DFT results

formula & symmetry & system & method & remark & result \\
\hline
MoRh2Zn & P4/mmm, #123 & (110) facet, 7.9 Å slab & r2SCAN meta-GGA & - & ⟨dNN⟩ 2.597 angstrom; separation of the film's two opposite outermost atomic planes 6.297 angstrom; shortest nearest-neighbor distance 2.545 angstrom \\
Sc2Pd4ZnIn & R-3m, #166 & (10-10) facet, 6.5 Å slab & r2SCAN meta-GGA & - & ⟨dNN⟩ 2.638 angstrom; separation of the film's two opposite outermost atomic planes 5.288 angstrom; shortest nearest-neighbor distance 2.507 angstrom \\
TaFe4Al3 & P4/mmm, #123 & (110) facet, 10.3 Å slab & r2SCAN meta-GGA & doubtful & ⟨dNN⟩ 2.498 angstrom; separation of the film's two opposite outermost atomic planes 9.348 angstrom; shortest nearest-neighbor distance 2.362 angstrom \\
Hf4MoPd & P4/mmm, #123 & (110) facet, 11.7 Å slab & r2SCAN meta-GGA & - & ⟨dNN⟩ 2.787 angstrom; separation of the film's two opposite outermost atomic planes 9.331 angstrom; shortest nearest-neighbor distance 2.711 angstrom \\
ordered In0.5Ga0.5P0.25Sb0.75 & P3m1, #156 & (11-20) facet, 4.3 Å slab & r2SCAN meta-GGA & - & ⟨dNN⟩ 2.537 angstrom; separation of the film's two opposite outermost atomic planes 3.114 angstrom; shortest nearest-neighbor distance 2.300 angstrom \\
Mo4C3 & R3m, #160 & (11-20) facet, 6.0 Å slab & r2SCAN meta-GGA & - & ⟨dNN⟩ 2.026 angstrom; separation of the film's two opposite outermost atomic planes 4.653 angstrom; shortest nearest-neighbor distance 1.961 angstrom \\
ordered LiBaP0.5Sb0.5 & P-6m2, #187 & (11-20) facet, 7.0 Å slab & HSE06 hybrid DFT & - & ⟨dNN⟩ 2.719 angstrom; separation of the film's two opposite outermost atomic planes 6.952 angstrom; shortest nearest-neighbor distance 2.240 angstrom \\
HfCoAs & Pnma, #62 & (001) facet, 10.7 Å slab & r2SCAN meta-GGA & - & ⟨dNN⟩ 2.480 angstrom; separation of the film's two opposite outermost atomic planes 9.586 angstrom; shortest nearest-neighbor distance 2.322 angstrom \\
ordered Cd0.5Hg0.5S & P3m1, #156 & (11-20) facet, 8.3 Å slab & DFT (PBEsol) & - & ⟨dNN⟩ 2.465 angstrom; separation of the film's two opposite outermost atomic planes 6.620 angstrom; shortest nearest-neighbor distance 2.402 angstrom \\
YScAu2Ga2 & - & (11-20) slab, approximately 9 Å thick, with Ag on the outermost Au sites & DFT (PBEsol) & - & ⟨dNN⟩ 2.693 angstrom; distance between the outermost atomic planes 6.939 angstrom; substituent–host nearest-neighbor distance in the film 2.582 angstrom \\
InAl3AsSb3 & Cm & (010) surface, 4.3 Å film & HSE06 hybrid DFT & - & ⟨dNN⟩ 2.542 angstrom; separation of the film's two opposite outermost atomic planes 3.014 angstrom; shortest nearest-neighbor distance 2.395 angstrom \\
Cd4ZnS5 & Imm2 & (010) surface, 10.2 Å film & HSE06 hybrid DFT & - & ⟨dNN⟩ 2.436 angstrom; separation of the film's two opposite outermost atomic planes 8.490 angstrom; shortest nearest-neighbor distance 2.353 angstrom \\
Fe3CoNi3 & R3m & (11-20) surface, 4.9 Å film & DFT (PBEsol) & - & ⟨dNN⟩ 2.361 angstrom; separation of the film's two opposite outermost atomic planes 3.784 angstrom; shortest nearest-neighbor distance 2.314 angstrom \\
ordered Ba0.25Ca0.75Se & P4/mmm, #123 & (110) facet, 6.1 Å slab & HSE06 hybrid DFT & - & ⟨dNN⟩ 2.940 angstrom; separation of the film's two opposite outermost atomic planes 3.441 angstrom; shortest nearest-neighbor distance 2.880 angstrom \\
NbPd2 & I4/mmm, #139 & (110) facet, 9.4 Å slab & r2SCAN meta-GGA & - & ⟨dNN⟩ 2.678 angstrom; separation of the film's two opposite outermost atomic planes 7.032 angstrom; shortest nearest-neighbor distance 2.653 angstrom \\
YFe4Ge2 & P42/mnm, #136 & (100) facet, 10.7 Å slab & DFT (PBEsol) & - & ⟨dNN⟩ 2.380 angstrom; separation of the film's two opposite outermost atomic planes 10.40 angstrom; shortest nearest-neighbor distance 2.232 angstrom \\